We ran r²SCAN+rVV10 on BiAuO3 (Pnma) and found that its calculated energy gap is 1.1 eV. When Ca3Si2As4 (P2_1/c) is calculated with the study of doping limits (r²SCAN, against HSE06's band edges), the p-type doping limit above the VBM is -0.49 eV and the n-type pinning energy below the CBM is -0.313 eV. When Cu23NiO24 (P-1) is calculated with r²SCAN+U, the bulk modulus B is 165 GPa. We ran HSE06 on Sc3BiO (Pm-3m) and found that its calculated energy gap is 0.0 eV. When a neutral missing Ag atom in Ag3Ge5P6 (I-43m) is calculated with r2SCAN, the ΔM_tot per vacancy is 0.00 μ_B. We ran r²SCAN+rVV10 on the (20-21) surface plane of WC-type RuB and found that its surface energy is 3.5 J/m2. We ran r²SCAN+rVV10 on the (132) surface plane of Cd4BeS5 (I-4) and found that its surface energy is 0.6 J/m2. We ran r2SCAN on KCa2Si3O8(OH) (P-1) and found that its volume per atom is 12 Å³/atom. When Mg2Co3Si (R-3m) is calculated with r2SCAN (remark: the magnetic order is undecided), the net magnetization is 0.0 μ_B/atom. We ran r2SCAN on ScMn6Sn6 (P6/mmm) and found that its bulk modulus B is 65 GPa. When the (132) surface plane of NdMg5Ni (Cmcm) (spin-restricted) is calculated with PBEsol, the surface energy is 1.0 J/m2. When Mo16TcNi31 (Fmm2) (spin-restricted) is calculated with r2SCAN, the mass per unit volume is 9.85 g/cm^3, the crystal binding energy relative to isolated atoms is 5.04 eV per atom and the electronic density of states at the Fermi level N(E_F) is 0.674 per eV per atom.